Crystal	Space group	Case	Functional	Result
potassium lithium manganese oxide (KLiMnO2)	C2/m, monoclinic	-	HSE06	largest sphere-integrated Mn moment magnitude 3.92 Bohr magnetons
intermetallic YZr5	Amm2, orthorhombic	-	r2SCAN	product of resistivity and electron mean free path along the least favourable axis 31.8 ×10⁻¹⁶ Ω m²
Sr2Au2Sb	C2/m	121Sb Mössbauer spectrum	r2SCAN+rVV10	chemical isomer shift of antimony with respect to InSb 0.95 mm/s; Sb quadrupole interaction eQV_zz 6.86 mm/s; principal component of the electric field gradient at the antimony site -15.7 ×10²¹ V/m²; (V_xx − V_yy)/V_zz at the Sb site 0.47
Li2ZnGeO4	Pc, monoclinic	-	r2SCAN	mean atoms-in-molecules (AIM) basin volume for Li 3.0 Å³; mean atoms-in-molecules (AIM) basin volume for Zn 10.6 Å³; mean atoms-in-molecules (AIM) basin volume for Ge 7.8 Å³; mean atoms-in-molecules (AIM) basin volume for O 15.4 Å³
V3W3Cr2	Immm	-	r2SCAN	principal component of the electric field gradient at the chromium site -0.93 ×10²¹ V/m²; (V_xx − V_yy)/V_zz at the Cr site 0.00; absolute value of the nuclear quadrupole coupling constant of chromium 3.38 MHz; highest zero-field quadrupole resonance frequency of the Cr nuclei 1.69 MHz
intermetallic Rh3PtZn4	R-3m, rhombohedral	-	r2SCAN	g(E_F) 0.37 per eV per atom
RaCa2MgSi2O8	P-3, trigonal	-	HSE06	calculated E_g^dir 6.81 eV; calculated SOC-corrected band gap 6.64 eV; calculated direct band gap with SOC 6.75 eV
Ba2PuPoO6	C2/m, monoclinic	-	r2SCAN	magnetization M 0.40 μB per atom
CaRu2Al10	Cmcm	-	r2SCAN	plasma frequency 2.44 eV; root-mean-square Fermi velocity 3.52 ×10⁵ m/s; ρ_0λ product 31.7 ×10⁻¹⁶ Ω m²; ω_p,min 2.17 eV; ω_p,max 2.63 eV; ρλ along the most favorable axis 27.4 ×10⁻¹⁶ Ω m²
zirconium vanadium sulfide (ZrVS4)	C2/m, monoclinic	-	r2SCAN+rVV10	plasma frequency 1.59 eV; root-mean-square Fermi velocity 2.70 ×10⁵ m/s; ρ_0λ product 56.0 ×10⁻¹⁶ Ω m²; ω_p,min 0.50 eV; ω_p,max 2.12 eV; ρλ along the most favorable axis 31.7 ×10⁻¹⁶ Ω m²
intermetallic Pd4Cu3Bi	P4/mmm, tetragonal	-	HSE06	calculated energy band gap 0.00 eV
magnesium manganese bromide (MgMn3Br8)	R-3m, rhombohedral	-	r2SCAN+U+rVV10	electron mass m* in the basal (ab) plane 1.5 m₀
Rb2GeAs2	Ibam, orthorhombic	-	HSE06	calculated energy band gap 1.62 eV
potassium silver gallium fluoride (K2AgGa3F12)	R-3m, rhombohedral	-	r2SCAN	electron density-of-states effective mass 0.57 m₀; effective density of states for electrons at room temperature 1.1e+19 cm⁻³; energy separation to the next conduction band 2.94 eV; density of states effective mass of holes 37 m₀; valence band effective density of states N_v at room temperature 5.6e+21 cm⁻³; E(VB) − E(VB−1) 0.00 eV
yttrium magnesium iridium boride (Y2MgIr5B2)	P4/mbm, tetragonal	-	r2SCAN	PDOS(E_F) of yttrium 4d orbitals per eV per atom of Y 0.32; PDOS(E_F) of iridium 5d orbitals per eV per atom of Ir 0.26; PDOS(E_F) of boron 2p orbitals per eV per atom of B 0.16
intermetallic In5Ga2Bi5	C2/m, monoclinic	-	r2SCAN+rVV10	plasma frequency 5.19 eV; root-mean-square Fermi velocity 8.39 ×10⁵ m/s; ρ_0λ product 16.5 ×10⁻¹⁶ Ω m²; ω_p,min 3.43 eV; ω_p,max 6.75 eV; ρλ along the most favorable axis 11.0 ×10⁻¹⁶ Ω m²
intermetallic Zn5GaAl6	P2/m, monoclinic	-	r2SCAN	width of the hyperbolic frequency range 0.00 eV; average imaginary part of the interband relative permittivity (800–2500 nm) 25
yttrium palladium silver silicide (YPdAgSi2)	I-4m2, tetragonal	-	r2SCAN	reflectivity at 450 nm 41 %; reflectivity at 550 nm 44 %; reflectivity at 633 nm 51 %; reflectivity at 650 nm 51 %
La2LuSbO7	Imma	-	r2SCAN	E_above_hull 0.0 meV per atom; E_coh 6.34 eV atom⁻¹; ρ_calc 7.20 g/cm3; formation energy per atom including spin-orbit coupling -3.193 eV atom⁻¹
Ca3B2N4	Immm, orthorhombic	-	r2SCAN shifted to the HSE06 gap	refractive index n along [100] at λ = 589 nm 1.96; index of refraction along b at a wavelength of 589 nm 2.01; n_c(589 nm) 2.31
intermetallic PdCu2	C2/m, monoclinic	-	r2SCAN	enthalpy of formation -0.10 eV atom⁻¹
lithium protactinium sulfide (LiPa5S8)	C2, monoclinic	-	r2SCAN	g(E_F) 0.61 per eV per atom
SrCo(SO4)2	R-3	-	r2SCAN+U	electron density-of-states effective mass 32 m₀; effective density of states for electrons at room temperature 4.5e+21 cm⁻³; energy separation to the next conduction band of the same spin 1.01 eV; separation between the spin-up and spin-down conduction band minima 2.01 eV; m_h* 6.6 m₀; density of states effective mass of holes 10 m₀
intermetallic Ba2Pt4AuIn3	P-4m2, tetragonal	-	r2SCAN	C_abs/V of a small sphere in water (400–700 nm) 24 μm²/μm³; C_abs/V of a small sphere in water (700–1350 nm) 6.2 μm²/μm³
intermetallic Mg4SnBi	C2/c, monoclinic	-	r2SCAN	mean atoms-in-molecules (AIM) basin volume for Mg 9.5 Å³; mean atoms-in-molecules (AIM) basin volume for Sn 59.4 Å³; mean atoms-in-molecules (AIM) basin volume for Bi 57.9 Å³
rubidium magnesium bromide (Rb4MgBr6)	R-3c, rhombohedral	-	r2SCAN+rVV10	E_above_hull 0.0 meV per atom; E_coh 3.21 eV atom⁻¹; ρ_calc 3.66 g/cm3
PdPt4Ag4	I4/mmm	-	r2SCAN	DOS at E_F with SOC 0.66 per eV per atom
cesium plutonium zirconium sulfide (Cs2Pu2ZrS6)	C2/m, monoclinic	-	r2SCAN+rVV10	largest on-site spin moment (sphere-integrated) 4.69 Bohr magnetons
intermetallic YAgZn2	Fm-3m, cubic	-	r2SCAN	g(E_F) 0.35 per eV per atom
NaPdH2F8	P-1	-	r2SCAN+rVV10	shortest H–F bond length 0.95 Å; shortest Pd–F bond length 1.85 Å; shortest Na–F bond length 2.27 Å
RbNbO3	P4mm	-	r2SCAN	electron band mass 0.54 m₀
intermetallic Ca3Cu2Al9	Immm, orthorhombic	-	r2SCAN	ħω_p (intraband, unscreened) 4.40 eV; smallest eigenvalue of the unscreened plasma frequency tensor 3.66 eV; lowest plasmon energy ħω_pl 13.85 eV; Q_LSP (−ε′/ε″) at 633 nm 0.16; solar-weighted absorptance of an optically thick sample 37 %; daylight transmittance of a 10 nm film 19 %